First-principles data

[r2SCAN] orthorhombic Mg3PdPt4 (Pbam): theoretical E_gap = 0.00 eV
[HSE06] rhombohedral Pb2CdTeO6 (R-3): theoretical E_gap = 3.37 eV